First-principles data

With r2SCAN, we obtain for BaSr₂Si₃O₉ (space group No. 160) a calculated band gap of 5.0 eV.